{"formula": "3C-SiC", "sg": "F-43m", "case": "substitutional indium on the carbon site, defect conc. 1E20/cm3, q = +1, 2 unpaired e⁻, excl. free-carrier scattering", "xc": "r2SCAN + T-matrix and Boltzmann transport", "remark": "this method missed its lab check on dopants that give free carriers; the defect's scattering is probably a little low; leaves out scattering by the defect's spin or reorientation; may not be converged in the phonon mesh; rough, as its electronic state depends on the k-points", "lattice thermal conductivity (T = 300 K, boundary mean free path Λb = 20 nm) [W/m-K]": 25.7, "lattice thermal conductivity (T = 300 K, boundary mean free path Λb = 100 nm) [W/m-K]": 48.2, "lattice thermal conductivity (T = 300 K, boundary mean free path Λb = 1000 nm) [W/m-K]": 68.2}
{"formula": "GaInZnO4", "sg": "R3m", "case": "substitutional arsenic on the oxygen site, ordered model, O site with 1 Ga and 3 Zn neighbors, q = -1, defect density 1e20 cm⁻³, without phonon-carrier scattering, isotropic average", "xc": "HSE06 (partly with r2SCAN force constants) + T-matrix and Boltzmann transport", "remark": "the same calculation in r2SCAN missed its lab check on dopants that give free carriers; the defect's scattering is probably a little low; the change in the bonds probably reaches beyond the atoms calculated; the real, disordered material conducts heat much less well", "κL (300 K, defect IFC perturbation only) [W/m-K]": 18.7}